First-principles data

Calculations on W7Tc2Si (P4/mmm) (element: Si) with r2SCAN yield a surface energy of the most stable facet and termination of 2.17 J m-2, a work function ϕ of the energetically favoured termination of the easiest-to-form crystal face of 4.88 eV and a Si fraction of the lowest-energy surface in top view of 40 %. Calculations on HgRh2S4 (Fd-3m) with G₀W₀@r2SCAN (with r2SCAN's spin-orbit coupling added) yield a calculated Eg^dir (G0W0+SOC) of 1.35 eV and a lowest direct bandgap relative to the fundamental bandgap (one-shot GW with spin-orbit interaction) of 0.04 eV. Calculations on Ca23TiW7PoO48 (P-1) with r2SCANh yield a volume of 12.8 A^3/atom. Calculations on the Nb3Mo2Si3C (11-20) surface (P63/mcm) with r2SCAN yield a WF of 4.49 eV.